formula; case; method; remark; initial-state In 1s binding-energy shift (relative to its element's mean in the defect-free film) [eV]; initial-state In 1s binding-energy shift (relative to the same atom without the defect) [eV]
amorphous In-Ga-Zn-O (In:Ga:Zn = 3:2:1); "In atom (bonded to 6 O; 2.70 Å from the defect) at interstitial H (charge +1; as a hydroxyl; nearest metals Ga at 2.3 Å, Zn at 2.5 Å, Ga at 2.7 Å, In at 2.7 Å and Ga at 3.0 Å)"; DFT-r2SCAN; "not checked against measurements; a learned potential made the glass; without the cell's charged background, about 0.2 eV higher per unit of positive charge; with the core hole its sign may differ"; 0.04; -0.10
amorphous In-Ga-Zn-O (In:Ga:Zn = 10:1:1); "In atom (bonded to 5 O; 3.86 Å from the defect) at an O vacancy holding two H (charge 0; as two H on metals; the missing O was bonded to 2 Ga and 1 Zn; nearest metals Ga at 1.6 Å, Ga at 2.1 Å, Zn at 2.1 Å, Ga at 3.2 Å and In at 3.5 Å)"; DFT-r2SCAN; "not checked against measurements; a learned potential made the glass; includes a lasting rearrangement of the glass; with the core hole its sign may differ"; 0.08; -0.40
a-InZnO (In:Zn = 5:1); "In atom (neighbours O at 2.05, 2.06, 2.15, 2.15 and 2.24 Å; nearest metal In at 3.20 Å; 2.44 Å from the defect) at an O vacancy (charge +2; the missing O was bonded to 2 In and 2 Zn; nearest metals Zn at 2.3 Å, In at 2.4 Å, In at 2.4 Å, Zn at 2.7 Å and In at 3.8 Å)"; DFT-r2SCAN; "not checked against measurements; a learned potential made the glass; without the cell's charged background, about 0.2 eV higher per unit of positive charge; with the core hole its sign may differ"; 0.44; 0.72
amorphous In-Ga-Zn-O (In:Ga:Zn = 3:1:2); "In atom (with a share of the trapped electrons; neighbours O at 2.15, 2.17 and 2.41 Å; nearest metal Zn at 2.99 Å; 1.99 Å from the defect) at an O vacancy holding one H (charge -1; as H on metal; the missing O was bonded to 1 In and 3 Zn; nearest metals Zn at 1.7 Å, Zn at 1.9 Å, In at 2.0 Å, Zn at 2.1 Å and Zn at 3.3 Å)"; DFT-r2SCAN; "not checked against measurements; a learned potential made the glass; it may ionize in a larger cell; metals trap two of the electrons, and in HSE06 such forms are almost never as stable as charge +1; without the cell's charged background, about 0.2 eV higher per unit of positive charge; with the core hole its sign may differ"; 0.23; 0.23
a-InZnO (In:Zn = 2:1); "In atom (bonded to 5 O; to 6 O without the defect; 2.41 Å from the defect) at an O vacancy holding one H (charge +1; as H on metal; the missing O was bonded to 3 In and 1 Zn; nearest metals In at 2.3 Å, In at 2.4 Å, In at 2.4 Å, Zn at 2.7 Å and In at 2.9 Å)"; DFT-r2SCAN; "not checked against measurements; a learned potential made the glass; the structure isn't a minimum in HSE06; includes a lasting rearrangement of the glass; without the cell's charged background, about 0.2 eV higher per unit of positive charge; with the core hole its sign may differ"; 0.38; 0.10
low-density non-crystalline InGaZnO4 (mass density 5.24 g/cm³); "In atom (with a share of the trapped electrons; neighbours O at 2.07, 2.13 and 2.21 Å; nearest metal In at 2.84 Å; 1.78 Å from the defect) at an O vacancy with one H 4.2 Å away (charge -1; as H on metal; the missing O was bonded to 2 In and 1 Zn; the metals nearest to the vacant site are In at 1.6 Å, In at 1.8 Å, Zn at 2.2 Å, Zn at 2.6 Å and In at 3.4 Å)"; DFT-r2SCAN; "not checked against measurements; a learned potential made the glass; metals trap two of the electrons, and in HSE06 such forms are almost never as stable as charge +1; without the cell's charged background, about 0.2 eV higher per unit of positive charge; with the core hole its sign may differ"; 0.44; 0.05
amorphous In-Ga-Zn-O (In:Ga:Zn = 4:1:1); "In atom (bonded to 6 O; 3.87 Å from the defect) at an O vacancy holding one H (charge -1; as H on metal; the missing O was bonded to 4 In; nearest metals In at 1.9 Å, In at 1.9 Å, In at 2.2 Å, In at 2.7 Å and In at 3.9 Å)"; DFT-r2SCAN; "not checked against measurements; a learned potential made the glass; it may ionize in a larger cell; metals trap two of the electrons, and in HSE06 such forms are almost never as stable as charge +1; without the cell's charged background, about 0.2 eV higher per unit of positive charge; with the core hole its sign may differ"; -0.29; -0.02
a-InGaO (In:Ga = 3:1); "In atom (bonded to 5 O; 2.86 Å from the defect) at interstitial H (charge +1; as a hydroxyl; nearest metals In at 2.6 Å, Ga at 2.6 Å, Ga at 2.7 Å, In at 2.9 Å and In at 2.9 Å)"; DFT-r2SCAN; "not checked against measurements; a learned potential made the glass; without the cell's charged background, about 0.2 eV higher per unit of positive charge; with the core hole its sign may differ"; 0.41; 0.17
amorphous In2O3; "In atom (neighbours O at 2.11, 2.15, 2.16, 2.17, 2.18 and 2.32 Å; nearest metal In at 2.95 Å; 2.38 Å from the defect) at interstitial H (charge +1; as a hydroxyl; nearest metals In at 2.4 Å, In at 2.7 Å, In at 2.7 Å, In at 2.8 Å and In at 2.8 Å)"; DFT-r2SCAN; "not checked against measurements; a learned potential made the glass; without the cell's charged background, about 0.2 eV higher per unit of positive charge; with the core hole its sign may differ"; -0.15; 0.34
amorphous In-Ga-Zn-O (In:Ga:Zn = 2:3:1); "In atom (bonded to 5 O; to 6 O without the defect; 2.15 Å from the defect) at an O vacancy (charge +2; the missing O was bonded to 4 In; nearest metals In at 2.2 Å, In at 2.4 Å, In at 2.6 Å, Ga at 2.7 Å and In at 2.8 Å)"; DFT-r2SCAN; "not checked against measurements; a learned potential made the glass; without the cell's charged background, about 0.2 eV higher per unit of positive charge; with the core hole its sign may differ"; 0.32; 0.32
amorphous In-Ga-Zn-O (In:Ga:Zn = 3:1:1); "In atom (bonded to 5 O; 3.85 Å from the defect) at an O vacancy holding one H (charge -1; as H on metal; the missing O was bonded to 2 In, 1 Ga and 1 Zn; nearest metals Zn at 2.0 Å, Ga at 2.1 Å, In at 2.3 Å, In at 2.5 Å and In at 3.2 Å)"; DFT-r2SCAN; "not checked against measurements; a learned potential made the glass; it may ionize in a larger cell; metals trap two of the electrons, and in HSE06 such forms are almost never as stable as charge +1; without the cell's charged background, about 0.2 eV higher per unit of positive charge; with the core hole its sign may differ"; -0.02; -0.23
amorphous In-Zn oxide (In:Zn = 1:5); "In atom (bonded to 6 O; to 5 O without the defect; 2.88 Å from the defect) at an O vacancy (charge +2; the missing O was bonded to 4 Zn; nearest metals Zn at 2.2 Å, Zn at 2.2 Å, Zn at 2.3 Å, Zn at 2.6 Å and In at 2.9 Å)"; DFT-r2SCAN; "not checked against measurements; a learned potential made the glass; without the cell's charged background, about 0.2 eV higher per unit of positive charge; with the core hole its sign may differ"; 0.25; -0.06
a-InZnO (In:Zn = 1:1); "In atom (bonded to 5 O and 1 H; to 6 O without the defect; 1.90 Å from the defect) at an O vacancy with one H 2.0 Å away (charge -1; as H on metal; the missing O was bonded to 3 In and 1 Zn; the metals nearest to the vacant site are Zn at 1.5 Å, In at 2.0 Å, In at 2.3 Å, In at 2.8 Å and In at 3.0 Å)"; DFT-r2SCAN; "not checked against measurements; a learned potential made the glass; it may ionize in a larger cell; metals trap two of the electrons, and in HSE06 such forms are almost never as stable as charge +1; without the cell's charged background, about 0.2 eV higher per unit of positive charge; with the core hole its sign may differ"; 0.56; 0.58